N12 gives As₄Ca₂CuMn₂Ni (#24) a magnetic moment of 0.7 μB per atom.

r²SCAN predicts that neutral interstitial lithium in GaGe₂Sb (#122) (32-atom cell) has a density of states within about 0.4 eV of the Fermi level of 0.201 states/eV per atom.

PBEsol+SOC gives a selenium substitutional on aluminum in 2H-copper(I) aluminate (#194) (1 in 8) (remark: doubtful: the moment doesn't fit the electron count, so bands are partly filled on this k-mesh) a net spin moment of the cell of 0.835 μB, a largest spin moment on one atom of 0.310 μB and a largest orbital moment on one atom, in size of 0.001 μB.

HSE06 gives the (001) surface plane of Ag₂GeS₃ (#14) (11.7 Å film) an electron affinity of 3.5 eV.

PBEsol gives SmAuBi2 (P4/nmm) a volume of 26 Å³ per atom.

PBEsol predicts that neutral interstitial carbon in AlZn (#129) (32-atom cell) (remark: doubtful) has a density of states within about 0.4 eV of the Fermi level of 0.314 states/eV per atom.

r²SCAN predicts that Br₂Cl₃Cs₂HfI (#42) has a density of 4.232 g/cm³, a mean distance to the nearest neighbour of 2.837 Å, a lattice constant a of 10.90 Å, a lattice constant b of 11.08 Å, a lattice constant c of 10.88 Å and a mean distance from Br to its nearest neighbour of 2.618 Å.

HSE06 gives the (100) surface of Tl2CdGeS4 (I-42m) (11.5 Å film) an ionization energy of 6.5 eV.

PBE0 gives CsSe₂Ti (#15) a theoretical band gap of 2.6 eV.

OFR2 predicts that the (0001) surface plane of Au₂Ga₂Sn (#194) (12.8 Å film) has a theoretical band gap of 0.0 eV.

MVS gives neutral strontium on the aluminum site in AlLa₂OSr (#123) (30-atom cell) a density of states within about 0.4 eV of the Fermi level of 0.648 states/eV per atom.

vdW-DF3-opt2 gives NbPd3 (P63/mmc) a theoretical band gap of 0.0 eV.

PET-MAD-S 1.6 (machine-learned potential) gives the (110) surface plane of ClF₃PdRb₂ (#38) (5.3 Å film) a surface energy of 0.3 J/m².

LDA gives a sheet of In3Ga3S2Te4 (Cm) (3 layers) an ionization energy of 5.2 eV.

LDA predicts that the neutral tellurium vacancy (site 3 of 4) in Ga₄InTe₇ (#31) (24-atom cell) has a theoretical widest gap near the Fermi level of 0.516 eV and a theoretical gap between filled and empty levels of 0.000 eV.

HISS predicts that AsIn₅P₂Sb₂ (#44) has an electron effective mass of 0.05 electron masses.

HSE06 predicts that the (112̄0) surface plane of CdMg₂Te₄Zn (#160) (6.7 Å film) has a theoretical band gap of 2.8 eV.

PBEsol predicts that the (0001) surface plane of Ta₃Te₄ (#176) (8.9 Å film) has a density of states within about 0.2 eV of the Fermi level of 0.707 states/eV per atom.

PBEsol+DMFT predicts that Ru2Pt2NiAl5 (P4/mmm) has a largest lasting moment of a d shell in the paramagnet of 0.074 μB, a largest instantaneous moment of a d shell of 1.358 μB and a mass enhancement of the quasiparticles of 1.097.

HSE06 predicts that the (110) surface of TiRu2Ni3Al4 (P4mm) (4.2 Å film) has a theoretical band gap of 0.0 eV.

SCAN+rVV10 predicts that the (100) surface plane of CaGa₄Ti₂ (#139) (10.2 Å film) has a work function of 4.6 eV.

PBEsol gives the neutral oxygen vacancy in Ba₃O₆Sb (#148) (30-atom cell) a density of states within about 0.4 eV of the Fermi level of 0.588 states/eV per atom.

r²SCAN gives the (11-20) surface of SnGe4S3Te2 (R3m) (4.0 Å film) a theoretical smallest direct gap of 1.267 eV.

WC predicts that the (112̄0) surface plane of Ni₃PdPt₂ (#156) (4.0 Å film) has a theoretical band gap of 0.0 eV.

r²SCAN gives BGaMo₂ (#194) a density of states within about 0.2 eV of the Fermi level of 0.464 states/eV per atom.

PBEsol gives BeCu₂GeS₄ (#5) (remark: doubtful: it relaxed to a cell whose proportions differ from the given one's by over 8%) an onset of strong absorption (10 per μm) of 1.651 eV, a reflectance at 589 nm of 29.52 %, a refractive index at 589 nm of 2.876, an extinction coefficient at 589 nm of 1.140, a refractive index at 193 nm of 2.483 and an extinction coefficient at 193 nm of 1.698.

HSE06 gives the (001) surface plane of Au₈Cu (#139) (3.9 Å film) (remark: doubtful) a density of states within about 0.2 eV of the Fermi level of 0.298 states/eV per atom.

PBEsol gives Be₃S₃TeZn (#160) a density of 3.800 g/cm³, a mean distance to the nearest neighbour of 2.193 Å, a lattice constant a of 7.321 Å, a lattice constant c of 8.932 Å, a mean distance from Te to its 4 nearest neighbours of 2.389 Å and a mean distance from S to its 4 nearest neighbours of 2.196 Å.

HSE06 gives the (110) surface plane of ordered W₀.₅Mo₀.₅Si (#99) (6.7 Å film) a theoretical band gap of 0.0 eV.

PBEsol gives the (101̄1) surface plane of Ge₂Mn₃ (#166) (16.8 Å film) (remark: doubtful: the cells may be in different spin or electronic states, so their differences needn't come from the stated change) a magnetic moment of 0.1 μB per atom.

PBEsol gives neutral scandium on the rhodium site in Cu₄RhSc (#216) (24-atom cell, from the pure elements) a formation energy of 0.1 eV.

PBEsol+DMFT gives the (100) surface plane of BaCoSi₂ (#59) (3.9 Å film) a largest lasting moment of a d shell in the paramagnet of 0.565 μB, a largest instantaneous moment of a d shell of 1.367 μB and a mass enhancement of the quasiparticles of 1.913.